Calculated properties

CeNiRhSi2 (No. 129); r2SCAN; enthalpy of formation: -1.0 eV atom⁻¹
Cu6NiGeS8 (No. 216); r2SCAN; enthalpy of formation: -0.4 eV atom⁻¹
C32H16I2N8Sn (No. 2); r2SCAN+rVV10; enthalpy of formation: 0.0 eV atom⁻¹
KIn(C2O4)2·4H2O (No. 88); r2SCAN+rVV10; enthalpy of formation: -1.3 eV atom⁻¹
K4BeO3 (No. 2); r2SCAN; enthalpy of formation: -1.7 eV atom⁻¹
BaPdPtSn2 (No. 129); r2SCAN; enthalpy of formation: -0.8 eV atom⁻¹
Ba6PdPtAg2 (No. 14); r2SCAN; enthalpy of formation: -0.4 eV atom⁻¹
Eu2ZnVO2Se2 (P3m1); r2SCAN; enthalpy of formation: -2.0 eV atom⁻¹